Simulation summary

* TaNbN2 (Imm2): GGA-PBEsol lattice parameter a 2.887 Å, cell parameter along the b axis 2.888 Å, lattice parameter c 10.22 Å, ρ 11.76 g/cm³, mean nearest-neighbour distance 2.207 Å, shortest center-to-vertex distance in the N coordination polyhedron 2.201 Å
* HfZr2S2Te4 (Cm), +1.2% (001) biaxial strain: r²SCAN+D3(BJ) lattice parameter a 20.34 Å, cell parameter along the b axis 3.924 Å, lattice parameter c 6.541 Å, ρ 5.952 g/cm³, mean nearest-neighbour distance 2.700 Å, shortest center-to-vertex distance in the Zr coordination polyhedron 2.545 Å